[LAK on r²SCAN geometries] InGaZnO4 (amorphous, low density, 5.24 g/cm³), O atom (neighbours Ga at 1.88 Å (which has 4 O), In at 2.10 Å (6 O), Zn at 2.22 Å (5 O), In at 2.36 Å (5 O); 2.82 Å from the defect) at an O vacancy (charge +2; the missing O was bonded to 1 In, 1 Ga and 2 Zn; nearest metals In at 2.3 Å, Zn at 2.4 Å, Zn at 2.5 Å, Ga at 2.8 Å and Zn at 3.4 Å) (remark: such values missed their lab check; a learned potential made the glass): oxygen-17 quadrupolar coupling C_Q = 2.58 MHz, quadrupolar asymmetry parameter ηQ = 0.58